First-principles data

Q: What does r2SCAN+rVV10 give for the reaction C4H9S* → C4H8 + SH* at a full inhibitor layer of butanethiol (bound by BuSH + OH* → C4H9S* + H2O; 5.5 per nm²) on hydroxylated (0001) surface of wurtzite ZnO with 5.6 bridging OH groups per nm² (1.44 nm² cell) (remark: the polar slab has an unscreened field)?
A: The d(H–S) of the new bond in the product is 1.35 angstrom.